DFT results

* CO adsorbed on tetragonal MoSi₂(110) with mixed Mo/Si termination: rev-vdW-DF2 ΔZPVE on adsorption 0.07 eV, total net Bader charge summed over the adsorbate atoms -0.36 e, Δφ on adsorption at 1.25 nm² per adsorbate 0.29 eV, largest harmonic frequency of the adsorbed species 1932 cm^-1
* CH₃NC(CH₃)NCH₂ adsorbate on Ru(101̄5): rev-vdW-DF2 ΔZPVE on adsorption 0.03 eV, total net Bader charge summed over the adsorbate atoms -0.49 e, Δφ on adsorption at 1.35 nm² per adsorbate -0.71 eV, largest harmonic frequency of the adsorbed species 3055 cm^-1